ligand-exchange intermediate for WH(O)F₃(g) + BH₃(g) → WH₂(O)F₂(g) + BH₂F(g), singlet state, after bond formation but before bond cleavage
functional: ωB97X-V
d(W–B) of the additional bond between the reactants: 2.62 Å
Mayer bond order for the additional inter-reactant W-B bond: 0.23
q_Hirshfeld (first reactant fragment): 0.07 e